DFT results

Within PBEsol on HSE06 geometries, a defect pair of a substitutional Ba impurity at the Hf site and an O vacancy defect in monoclinic HfO2 (charge -3, spin 1/2, on the O site with 3 Hf at a mean 2.08 Å, about C1 symmetry, nucleus: O with 4 Hf at 2.13 to 2.23 Å, 5.32 Å from the atom with the most spin) is found to have an isotropic ¹⁷O hyperfine coupling a of -10.3 MHz, an axial ¹⁷O hyperfine coupling b (A∥ = a + 2b) of -0.77 MHz, a quadrupole coupling eQVzz/h of ¹⁷O of -1.04 MHz and a net spin on the atom (in its Voronoi cell) of 0.007 electrons.